MACE-MPA-0 (machine-learned potential) run on PdFePtNi9 (P4mm) (remark: without LO-TO splitting) finished: highest Γ-point phonon frequency = 250 cm^-1
LDA run on HfSSe, nanosheet, biaxial strain ε∥ = +1.5% (remark: without LO-TO splitting) finished: highest Γ-point phonon frequency = 304 cm^-1